Calculated properties

CH3C(C)C(CH)CH3 adsorbate on Ru/Si-terminated RuSi(110) in the CsCl structure; rev-vdW-DF2; minimum adsorbate–surface C–Si distance 1.82 Å; minimum adsorbate–surface C–Ru distance 2.07 Å; largest C-C bond length inside the adsorbate 1.51 Å; C–H bond length in the adsorbate 1.14 Å
scission of surface-bound Ru(CH2CHCHCH2)(CO)2 into surface-bound Ru(CH2CHCHCH2)(CO) and CO on Ru(0001); harmonic transition-state theory on RPBE//rev-vdW-DF2; log10(k1/s⁻¹), forward step, T = 200 °C 10.4; log10(k1/s⁻¹), forward step, T = 300 °C 10.9; log10(k1/s⁻¹), forward step, T = 400 °C 11.2; log10(k_rev/s⁻¹) at 300 °C, per site at unit coverages 7.4
interstitial O in amorphous Ga2O3, at a site where it rests at charge 0 as a peroxide ion, with O bonded to Ga at 2.07 Å, Ga at 2.08 Å, and O bonded to Ga at 1.92 Å, Ga at 1.96 Å, Fermi level at the conduction band minimum, against ½O2; DFT-r2SCAN (remark: a learned potential made the glass; not checked against measurements, and a related check on crystals missed; a single hole may be bound too weakly; one site in one model); defect formation energy E^f[X^q] for q = -1 -0.37 eV
a-InGaZnO (In:Ga:Zn = 1:1:4), Zn atom (bonded to 4 O; 3.77 Å from the defect) at an O vacancy holding two H (charge 0; as two H on metals; the missing O was bonded to 2 Ga and 1 Zn; nearest metals Zn at 1.9 Å, Ga at 1.9 Å, Ga at 2.1 Å, Ga at 3.0 Å and Ga at 3.1 Å); HSE06 on r²SCAN geometries (remark: such values missed their lab check; a learned potential made the glass; includes a lasting rearrangement of the glass); electric quadrupole interaction constant C_Q(⁶⁷Zn) 26.7 MHz